Computed values

formula & symmetry & method & V/N [Å3/atom] \\
\hline
hexagonal Ba2Mg2As2O & P6_3/mmc & DFT-r2SCAN & 25.0 \\